| formula | symmetry | system | method | remark | result |
|---|---|---|---|---|---|
| monoclinic CaFe4O7 | C2/c | - | r2SCAN | - | magnetization M 0.00 μB/atom |
| LiZnAuSn | F-43m | at 4.5 GPa | r²SCAN+SOC | - | DOS within ~0.2 eV of EF 0.203 states/eV per atom; mean Fermi speed 10.59 10⁵ m/s |
| CdFeSe2 | Cm | +4.5% shear strain between [001] and [010] | SevenNet-0 (machine-learned potential) | doubtful | strain energy per atom 1.818 meV/atom; σ_shear 0.550 GPa |
| Mg2ZnO3 | C2/m | -2% biaxial strain in the (001) plane | rigid-ion Morse (force field) | - | V/N 9.1 Å^3/atom |